DFT results

Compound, Symmetry, Method, Result
Mg₈Rh₄BeB₂₃, "Pm, monoclinic", DFT (r2SCAN), density 4.23 g/cm^3; E_compound − E_competing phases 36 meV atom⁻¹; E_coh 5.31 eV per atom; electronic density of states at the Fermi level N(EF) 0.10 per eV per atom
GaAsO₃, "P6₃22, hexagonal", DFT (r2SCAN), density 4.62 g/cm^3; E_compound − E_competing phases 25 meV atom⁻¹; E_coh 4.50 eV per atom